DFT results

Task: estimate the HISS result for the tetragonal Ru5ScV4 (110) surface (#123) (t_film = 4.2 Å).
Answer: D(E) averaged from about 0.2 eV below to about 0.2 eV above E_F 0.630 states/eV per atom

Task: estimate the r2SCAN meta-GGA result for tetragonal Si4W3 (#139).
Answer: D(E) averaged from about 0.2 eV below to about 0.2 eV above E_F 0.169 states/eV per atom

Task: estimate the r2SCAN+rVV10 result for NbF4 (I4/mmm) (remark: doubtful: the average over energy may be far from the value at the Fermi level itself, and can even change the other way).
Answer: D(E) averaged from about 0.2 eV below to about 0.2 eV above E_F 0.458 states/eV per atom

Task: estimate the DFT (PBEsol) result for a (11-20)-oriented slab of Hf2N3Y (around 10 Å in thickness, indices relative to the ordered structure's axes).
Answer: D(E) averaged from about 0.2 eV below to about 0.2 eV above E_F 0.453 states/eV per atom

Task: estimate the HSE06 hybrid DFT result for the cubic AlFeMnW (110) surface (#216) (t_film = 6.2 Å).
Answer: D(E) averaged from about 0.2 eV below to about 0.2 eV above E_F 0.453 states/eV per atom, electron spin polarization in an energy window around E_F 34.27 % and largest single-site spin moment (m_max) 3.776 Bohr magnetons

Q: What does optB88-vdW give for the tetragonal Cu2MoPt3 (101) surface (#123) (t_film = 8.0 Å)?
A: The D(E) averaged from about 0.2 eV below to about 0.2 eV above E_F is 0.715 states/eV per atom.

Q: What does HISS give for the rhombohedral AlCu2Ni (11-20) surface (#160) (t_film = 6.5 Å)?
A: The D(E) averaged from about 0.2 eV below to about 0.2 eV above E_F is 0.247 states/eV per atom.

Task: estimate the DFT (PBEsol) result for monoclinic Fe3Mn2 (#12).
Answer: D(E) averaged from about 0.2 eV below to about 0.2 eV above E_F 1.225 states/eV per atom, electron spin polarization in an energy window around E_F 46.48 % and largest single-site spin moment (m_max) 2.122 Bohr magnetons

Q: What does WC give for the trigonal Ag2In2MgSr (11-20) surface (#164) (t_film = 9.4 Å) (remark: doubtful)?
A: The D(E) averaged from about 0.2 eV below to about 0.2 eV above E_F is 0.567 states/eV per atom.

Q: What does DFT-LDA give for a (100) film of HfZrMo (about 8 Å thick, with Sc for the outermost Zr)?
A: The D(E) averaged from about 0.2 eV below to about 0.2 eV above E_F is 1.324 states/eV per atom.

Q: What does DFT (PBEsol) give for the rhombohedral MoTa6 (10-10) surface (#148) (t_film = 10.5 Å)?
A: The D(E) averaged from about 0.2 eV below to about 0.2 eV above E_F is 1.151 states/eV per atom.

Q: What does r2SCAN meta-GGA give for the (10-10) surface of Ti5Ta (P-62m) (4.3 Å film)?
A: The D(E) averaged from about 0.2 eV below to about 0.2 eV above E_F is 2.206 states/eV per atom.

Task: estimate the r2SCAN meta-GGA result for tetragonal Ag4Pt5 (#139).
Answer: D(E) averaged from about 0.2 eV below to about 0.2 eV above E_F 0.527 states/eV per atom

Task: estimate the DFT (PBEsol) result for the tetragonal Ni4PdSc5 (110) surface (#123) (t_film = 6.7 Å) (remark: doubtful).
Answer: D(E) averaged from about 0.2 eV below to about 0.2 eV above E_F 0.727 states/eV per atom

Task: estimate the HSE06 hybrid DFT result for a (100) film of ScAuAg (about 9 Å thick).
Answer: D(E) averaged from about 0.2 eV below to about 0.2 eV above E_F 0.415 states/eV per atom

Task: estimate the HISS result for the hexagonal AlGdNi (10-10) surface (#189) (t_film = 5.9 Å).
Answer: D(E) averaged from about 0.2 eV below to about 0.2 eV above E_F 0.496 states/eV per atom, electron spin polarization in an energy window around E_F 20.48 % and largest single-site spin moment (m_max) 7.174 Bohr magnetons

Task: estimate the HSE06 hybrid DFT result for the trigonal NiPt (11-20) surface (#156) (t_film = 5.3 Å).
Answer: D(E) averaged from about 0.2 eV below to about 0.2 eV above E_F 0.231 states/eV per atom, electron spin polarization in an energy window around E_F -2.28 % and largest single-site spin moment (m_max) 1.470 Bohr magnetons

Task: estimate the DFT (PBEsol) result for the tetragonal BaInPdSn2 (100) surface (#107) (t_film = 7.3 Å) (remark: doubtful).
Answer: D(E) averaged from about 0.2 eV below to about 0.2 eV above E_F 0.520 states/eV per atom

Q: What does DFT (PBEsol) give for the tetragonal CeCoGe3 (100) surface (#107) (t_film = 8.5 Å)?
A: The D(E) averaged from about 0.2 eV below to about 0.2 eV above E_F is 1.718 states/eV per atom, the electron spin polarization in an energy window around E_F is 39.21 % and the largest single-site spin moment (m_max) is 0.582 Bohr magnetons.

Q: What does rVV10 give for a sheet of Ta2CrS5Se (Cm) (2 layers)?
A: The D(E) averaged from about 0.2 eV below to about 0.2 eV above E_F is 0.473 states/eV per atom, the electron spin polarization in an energy window around E_F is -93.82 % and the largest single-site spin moment (m_max) is 1.766 Bohr magnetons.

Q: What does DFT (PBEsol) give for the (100) surface of YCu4As2 (P42/mnm) (11.0 Å film)?
A: The D(E) averaged from about 0.2 eV below to about 0.2 eV above E_F is 0.275 states/eV per atom.

Task: estimate the HSE06 hybrid DFT result for the monoclinic C2Ta2Ti (110) surface (#15) (t_film = 13.3 Å).
Answer: D(E) averaged from about 0.2 eV below to about 0.2 eV above E_F 0.325 states/eV per atom

Q: What does DFT (PBEsol) give for the (110) surface of Ba2SrCa (F-43m) (13.3 Å film) (remark: doubtful)?
A: The D(E) averaged from about 0.2 eV below to about 0.2 eV above E_F is 1.500 states/eV per atom.

Q: What does HSE12s give for the (100) surface of LaPdGeP (P4/nmm) (6.2 Å film)?
A: The D(E) averaged from about 0.2 eV below to about 0.2 eV above E_F is 0.442 states/eV per atom.